According to PBEsol, Nb₂Se₃ (P2₁/m) has a mean density of states in a window of roughly ±0.2 eV centred on EF of 0.441 states/eV per atom.
According to r2SCAN, Fe2Co2Ni5 (C2/m) has a mean density of states in a window of roughly ±0.2 eV centred on EF of 0.823 states/eV per atom, an electron spin polarization in an energy window around EF of -67.17 % and a maximum atom-resolved spin moment of 2.944 Bohr magnetons.